DFT results

GGA-PBEsol run on CsBeP in P-6m2 (remark: without LO-TO splitting) finished: top optical phonon = 587 cm-1
r²SCAN run on KLiTl2O2 in Cm finished: mean electron mass = 0.49 m_e
r²SCAN run on calcium wolframate (CaWO4) in I41/a, sheared by +2.25% between the [001] and [110] axes finished: calculated band gap = 4.6 eV
r2SCAN+SOC run on WTiN in C2/m finished: density of states within about 0.2 eV of the Fermi level = 0.573 states/eV per atom